Calculated properties

ordered Ta₀.₆Nb₀.₄Ru (space group P4/mmm), biaxial ε_∥ = -1%, (110) plane
functional: PBEsol
strain perpendicular to the (110) plane: 1.252 %

NaVO2 (space group C2/m), +0.8% biaxial strain in the (100) plane
functional: PBEsol
net magnetization: 0.00 Bohr magnetons per atom

CrFeCoAg intermetallic (space group F-43m)
functional: LDA
remark: doubtful
volume: 12.2 Å^3/atom

Pt₃Hg intermetallic (space group Pm-3m), biaxial ε_∥ = +1.6%, (111) plane
functional: PET-OMAD-S (machine-learned potential)
remark: without LO-TO splitting
top zone-centre optical mode: 173 cm-1